According to PET-MAD-S 1.6+D3(BJ) (machine-learned potential), trigonal At<sub>3</sub>CsK<sub>2</sub> (space group P-3m1, no. 164) has a K<sub>0</sub> of 11 GPa.
According to PET-OMAD-S (machine-learned potential), trigonal CdMg<sub>2</sub>Se<sub>4</sub>Zn (space group P3m1, no. 156) has a K<sub>0</sub> of 50 GPa.
At the DFT (PBEsol) level, tetragonal BrCl<sub>6</sub>Cs<sub>2</sub>Cu (space group I4/mmm, no. 139) shows a K<sub>0</sub> of 16 GPa.
At the Stillinger-Weber (force field) level, tetragonal HgTe<sub>5</sub>Zn<sub>4</sub> (space group I-4m2, no. 119) shows a K<sub>0</sub> of 49 GPa.